DFT results

Within BEEF-vdW, BaSrLa2Au4Sn4 (C2/m, No. 12) is found to have a formation energy of -0.75 eV/atom.

Within PET-OMat-S (machine-learned potential), Ca4NAsTe (Cmcm) is found to have a lowest optical phonon at the zone centre (negative if imaginary) of 33.31 cm⁻¹.

Within GGA-PBEsol, Ba2IrO4 (I4/mmm, No. 139) (uniaxial strain ε = -1.5% along [110]) is found to have a density of states within about 0.2 eV of the Fermi level of 0.504 states/eV per atom, an energy relative to the unstrained cell of 1.797 meV/atom and a uniaxial stress, positive in tension of -2.626 GPa.

Y4Rh4PbSi3 (I4mm, No. 107) was studied in PET-OMat-S (machine-learned potential), where its bulk modulus equals 92 GPa.

Within r²SCAN, V2NiSi2 (P4/mbm, No. 127) (lattice parameters set to Ti2NiSi2 values) is found to have a density of states within about 0.2 eV of the Fermi level of 0.826 states/eV per atom.

BaAu2GaGe (I-4m2, No. 119) was studied in MS-PBEl, where its formation energy equals -0.60 eV/atom.

Ca2CN2BrI (Cm, No. 8) was studied in HSE, where its theoretical band gap equals 4.88 eV.

GaAl3N4 (Amm2, No. 38) (-0.5% biaxial strain parallel to (001)) was studied in r²SCAN, where its longest distance from Ga to its first shell of neighbours equals 1.946 Å and its strain normal to the (001) plane equals 0.531 %.

Sn3NbS2Se3 (P3m1, No. 156) was studied in DFT-LDA, where its theoretical band gap equals 0.00 eV.

Within r²SCAN, Ba2SrNP (P4/mmm) (remark: without LO-TO splitting) is found to have a highest zone-center phonon of 171 cm-1.

InGa3P3As (R3m, No. 160) (-1.5% biaxial strain parallel to (0001)) was studied in r²SCAN (remark: without LO-TO splitting), where its highest zone-center phonon equals 375 cm-1.

Ba5SnS6 (C2/m, No. 12) was studied in PET-MAD-S 1.6 (machine-learned potential), where its bulk modulus equals 45 GPa.